Calculated properties

Task: estimate the PBE+D3(BJ) result for the (11-20) surface of Ga2PAs (space group P3m1) (7.8 Å film).
Answer: surface energy per unit area 0.8 J/m²

Q: What does RPBE+D3 give for the (10-10) surface plane of trigonal In3Al3P3Sb2As (space group P31m) (18.9 Å slab) (remark: doubtful: it includes the strain energy of another functional's geometry)?
A: The surface energy per unit area is 0.3 J/m².

Q: What does PW91 give for the (11-20) surface of wurtzite GaAs (space group P63mc) (8.0 Å film)?
A: The surface energy per unit area is 0.5 J/m².
Experimentally, GaAs (F-43m) has a surface energy of 0.73 J/m² (single crystal, (110) face, indentation bend fracture).

Q: What does PBEsol give for the (100) surface plane of tetragonal CaCoNiAs2 (space group I-4m2) (8.0 Å slab)?
A: The surface energy per unit area is 1.1 J/m².

Task: estimate the MACE-MPA-0+D3(BJ) (machine-learned potential) result for the (11-20) surface of K2ClBr (space group R-3m) (6.8 Å film).
Answer: surface energy per unit area 0.4 J/m²

Task: estimate the PET-OMat-S (machine-learned potential) result for the (11-20) surface plane of rhombohedral CoPtSi4 (space group R-3m) (7.8 Å slab).
Answer: surface energy per unit area 1.3 J/m²

Task: estimate the PBE+SOC result for the (0001) surface plane of hcp silver (14.5 Å slab) (remark: doubtful: it includes the strain energy of another functional's geometry).
Answer: surface energy per unit area 0.9 J/m²
Experiment gives Ag (Fm-3m) a mean surface energy of 1.14 J/m² (crystal-vapour).

Q: What does r2SCAN give for the (001) surface of TaNb2C3 (space group I4/mmm) (20.2 Å film) (remark: doubtful: it includes the strain energy of another functional's geometry)?
A: The surface energy per unit area is 1.5 J/m².

Q: What does r2SCAN give for the (11-20) surface plane of rhombohedral Ga3AlP2As2 (space group R3m) (9.8 Å slab) (remark: doubtful: it includes the strain energy of another functional's geometry)?
A: The surface energy per unit area is 0.8 J/m².

Q: What does PBEsol give for the (010) surface of Ti2PtNiSi2 (space group P21/m) (5.6 Å film)?
A: The surface energy per unit area is 2.7 J/m².

Q: What does PBE give for the (111) surface plane of fluorite-type cobalt disilicide (18.4 Å slab) (remark: doubtful: it includes the strain energy of another functional's geometry)?
A: The surface energy per unit area is 1.5 J/m².

Q: What does PBEsol give for the (100) surface plane of tetragonal lanthanum copper oxyselenide (space group P4/nmm) (4.0 Å slab)?
A: The surface energy per unit area is 0.7 J/m².

Task: estimate the PBE result for the (11-20) surface plane of trigonal GaBNSb (space group P3m1) (5.2 Å slab) (remark: doubtful: it includes the strain energy of another functional's geometry).
Answer: surface energy per unit area 0.4 J/m²

Q: What does PBE give for the (100) surface plane of orthorhombic TiMoSi2 (space group Pmn21) (5.9 Å slab) (remark: doubtful: it includes the strain energy of another functional's geometry)?
A: The surface energy per unit area is 1.9 J/m².

Q: What does LDA give for the (010) surface plane of orthorhombic tin monosulfide (space group Pnma) (4.0 Å slab)?
A: The surface energy per unit area is 0.5 J/m².

Q: What does RPBE give for the (10-10) surface of Hf2CrN3 (space group P-3m1) (11.0 Å film) (remark: doubtful: it includes the strain energy of another functional's geometry)?
A: The surface energy per unit area is 2.4 J/m².

Q: What does WC give for the (11-20) surface plane of trigonal Sn2GeSeTe2 (space group P3m1) (8.7 Å slab) (remark: doubtful: it includes the strain energy of another functional's geometry)?
A: The surface energy per unit area is 0.4 J/m².

Q: What does SevenNet-l3i5 (machine-learned potential) give for the (001) surface plane of orthorhombic PtCu4 (space group Immm) (13.0 Å slab)?
A: The surface energy per unit area is 1.8 J/m².

Q: What does PET-OMat-S (machine-learned potential) give for the (100) surface plane of tetragonal MnFeNi2 (space group I-4m2) (5.3 Å slab)?
A: The surface energy per unit area is 2.3 J/m².

Task: estimate the PET-OMat-S (machine-learned potential) result for the (11-20) surface plane of rhombohedral BaZrPI (space group R3m) (4.1 Å slab).
Answer: surface energy per unit area 0.5 J/m²

Q: What does PBEsol give for the (001) surface of B20 NiSi (space group P213) (6.7 Å film)?
A: The surface energy per unit area is 1.1 J/m².

Q: What does PBE give for the (001) surface plane of tetragonal Ag4WO4 (space group I4/mmm) (9.7 Å slab) (remark: doubtful: it includes the strain energy of another functional's geometry)?
A: The surface energy per unit area is 0.1 J/m².

Q: What does PBE give for the (010) surface of ScInN2 (space group C2/m) (8.2 Å film)?
A: The surface energy per unit area is 2.0 J/m².

Task: estimate the r2SCAN result for the (10-11) surface of Rb2O (space group R-3m) (18.2 Å film) (remark: doubtful: it includes the strain energy of another functional's geometry).
Answer: surface energy per unit area 0.2 J/m²